## LaYO2F2 (P4mm)
SevenNet-l3i5+D3(BJ) (machine-learned potential) results
remark: doubtful: the cell and its end members may not have kept one structure
formation energy referenced to the P4/nmm phases of YOF and LaOF: 19.70 meV per atom